Calculated properties

With r²SCAN, we obtain for tetragonal Al₆Cu₂Pt₃Rh in I4mm, No. 107 (remark: without LO-TO splitting) a top zone-centre optical mode of 345 1/cm. With HSE, we obtain for orthorhombic ordered Al₀.₇₅Ga₀.₂₅P₀.₅As₀.₂₅Sb₀.₂₅ in Pmm2, No. 25 a mass per unit volume of 3.680 g/cm3, a mean nearest-neighbor separation of 2.435 Å, a lattice constant a of 4.025 Å, a length of lattice vector b of 8.064 Å, a cell parameter along the c axis of 5.691 Å and an average bond length from Ga to its 4 closest atoms of 2.440 Å. With AM05, we obtain for orthorhombic AlC₄Hf₂Zr in Pmmm, No. 47 a formation enthalpy of -0.48 eV/atom. Calculations on SrCa2S3 in P-3m1 with GGA-PBEsol yield a direction-averaged hole mass mh (harmonic mean) of 0.481 m_0, a Hill-averaged shear modulus GH of 38.93 GPa, an E_Hill of 95.62 GPa, an elastic stiffness constant C11 of 107.0 GPa and an elastic stiffness constant C12 of 30.32 GPa.